Simulation summary

When melt-quenched amorphous Ge<sub>0.5</sub>Ti<sub>0.31</sub>Si<sub>0.19</sub>O<sub>2</sub> is calculated with r2SCAN with HSE06's shift (remark: a learned potential made the glass), the theoretical optical band gap E<sub>g</sub> from the Tauc plot is 4.70 eV and the n (λ = 633 nm) is 1.783.

When amorphous Si76Li24 oxide is calculated with r2SCAN (remark: a learned potential made the glass), the static dielectric constant ε<sub>0</sub> is 4.99.

We ran r2SCAN on a-Co<sub>0.78</sub>Si<sub>0.11</sub>P<sub>0.11</sub> (remark: a learned potential made the glass) and found that its material density is 7.972 g/cm³, its average coordination number is 12.1, its mean bond distance is 2.490 angstrom and its ΔE<sub>f</sub> is -0.106 eV atom⁻¹.

We ran r2SCAN with HSE06's shift on melt-quenched amorphous In<sub>0.72</sub>Zn<sub>0.28</sub>O<sub>x</sub> (remark: a learned potential made the glass) and found that its n (λ = 633 nm) is 2.156.

We ran r2SCAN+rVV10 on melt-quenched amorphous Hf<sub>0.56</sub>Mg<sub>0.3</sub>La<sub>0.14</sub>O<sub>1.63</sub> (remark: a learned potential made the glass) and found that its material density is 7.542 g/cm³, its Young's modulus is 127 GPa, its average number of nearest neighbors per cation is 5.95, its mean bond distance is 2.149 angstrom and its ΔE<sub>f</sub> is -3.55 eV atom⁻¹.

We ran r2SCAN on amorphous Co40Fe34P18C8 (remark: a learned potential made the glass) and found that its material density is 7.450 g/cm³, its average coordination number is 11.4, its mean bond distance is 2.476 angstrom and its ΔE<sub>f</sub> is -0.0300 eV atom⁻¹.

When melt-quenched amorphous In<sub>0.79</sub>W<sub>0.13</sub>Si<sub>0.08</sub>O<sub>1.73</sub> is calculated with r2SCAN with HSE06's shift (remark: a learned potential made the glass), the theoretical optical band gap E<sub>g</sub> from the Tauc plot is 3.02 eV and the n (λ = 633 nm) is 2.036.

When melt-quenched amorphous Si<sub>0.93</sub>Ca<sub>0.07</sub>O<sub>1.93</sub> is calculated with r2SCAN+rVV10 (remark: a learned potential made the glass), the material density is 2.347 g/cm³, the Young's modulus is 70.8 GPa, the average number of nearest neighbors per cation is 4.07, the mean bond distance is 1.686 angstrom and the ΔE<sub>f</sub> is -3.00 eV atom⁻¹.

We ran r2SCAN+rVV10 on amorphous Ta66Zr20Lu14 oxide (remark: a learned potential made the glass) and found that its material density is 7.559 g/cm³, its Young's modulus is 103 GPa, its average number of nearest neighbors per cation is 6.04, its mean bond distance is 2.052 angstrom and its ΔE<sub>f</sub> is -3.25 eV atom⁻¹.

We ran r2SCAN+rVV10 on melt-quenched amorphous Hf<sub>0.93</sub>Sr<sub>0.07</sub>O<sub>1.93</sub> (remark: a learned potential made the glass) and found that its material density is 9.187 g/cm³, its Young's modulus is 152 GPa, its average number of nearest neighbors per cation is 6.55, its mean bond distance is 2.154 angstrom and its ΔE<sub>f</sub> is -3.72 eV atom⁻¹.

We ran r2SCAN with HSE06's shift on melt-quenched amorphous C-B-H (28 at.% B and 7 at.% H, balance C, ρ = 3.063 g/cm³) (remark: a learned potential made the glass; this method failed a lab check: refractive index) and found that its n (λ = 633 nm) is 3.320.

When melt-quenched amorphous In<sub>0.48</sub>Ga<sub>0.38</sub>Sn<sub>0.14</sub>O<sub>x</sub> is calculated with r2SCAN+rVV10 (remark: a learned potential made the glass), the material density is 6.340 g/cm³, the Young's modulus is 111 GPa, the average number of nearest neighbors per cation is 5.30, the mean bond distance is 2.057 angstrom and the ΔE<sub>f</sub> is -1.86 eV atom⁻¹.

When melt-quenched amorphous Sn<sub>0.68</sub>In<sub>0.32</sub>O<sub>x</sub> is calculated with r2SCAN with HSE06's shift (remark: a learned potential made the glass), the n (λ = 633 nm) is 2.096.

We ran r2SCAN+rVV10 on melt-quenched amorphous Ga<sub>0.67</sub>In<sub>0.18</sub>Zn<sub>0.09</sub>Al<sub>0.06</sub>O<sub>1.45</sub> (remark: a learned potential made the glass) and found that its material density is 5.463 g/cm³, its Young's modulus is 115 GPa, its average number of nearest neighbors per cation is 4.75, its mean bond distance is 1.950 angstrom and its ΔE<sub>f</sub> is -2.01 eV atom⁻¹.

When melt-quenched amorphous InGaO<sub>x</sub> (In:Ga = 56:44) is calculated with r2SCAN (remark: a learned potential made the glass), the static dielectric constant ε<sub>0</sub> is 15.5.

We ran r2SCAN with HSE06's shift on melt-quenched amorphous Al<sub>0.63</sub>Hf<sub>0.3</sub>Ti<sub>0.07</sub>O<sub>1.69</sub> (remark: a learned potential made the glass) and found that its theoretical optical band gap E<sub>g</sub> from the Tauc plot is 4.46 eV and its n (λ = 633 nm) is 1.870.